Simulation summary

ZnSc₄N₃(0001) surface [No. 194] by DFT (r2SCAN) => surface energy σ 1.3 J m-2
ThPtSi [No. 109] by DFT (r2SCAN) => incompressibility 148 GPa
La2ZnO4 [Cmce] by hybrid DFT (HSE06) => net magnetic moment μ 0.0 Bohr magnetons per atom
Ge₃Se₄(0001) surface [No. 166] by r2SCAN+rVV10 => surface energy σ 0.2 J m-2